Computed values

* monoclinic ordered In0.125Al0.875N (#8), Al-site P, ordered alloy, Wyckoff position 2a, coordinated by 4 N at an average distance of 1.91 Å: DFT-r2SCAN Bader charge of the P atom (defect charge -2) 0.36 e